## MoTaS4 (P-6m2), neutral H interstitial, 24-atom cell, from the pure elements
optB88-vdW results
remark: doubtful: it includes the strain energy of another functional's geometry
formation energy E_f: -0.55 eV

## ordered Sc₀.₅Ga₀.₅N (Pmmn), (010) slab, 6.7 Å thick film
PBE results
valence band maximum below the vacuum level: 4.19 eV

## NbMoSSe3 (P3m1)
PBE+D3(BJ) results
remark: doubtful
electronic density of states near the Fermi level (within about 0.4 eV): 0.377 states/eV per atom

## HfZrTiMoSi8 (P2)
AM05 results
calculated energy gap: 0.00 eV